Computed values

## monolayer of MoS2 with S replaced by O at 2.9 per nm², recoil ejection of MoO2 from the surface, kick along the outward normal to the group MoO2 as a whole with ligands that it shared with its neighbours, which has 4 Mo-S and 4 O-Mo bonds to the surface and whose Mo lies 1.66 Å below the highest atom, 1.40 nm² cell at 0 K
r²SCAN results
mean Bader charge on the bonded S neighbors before the kick: -0.55 e